First-principles data

According to DFT-r2SCAN, a single In interstitial in bond-switching amorphous SiO2 of ordinary density (q = 0, average of the lowest-energy sites of the cells) (remark: this method missed its lab check; the glass is a bond-switching model) has a nearest-neighbour distance from In of 3.02 Å.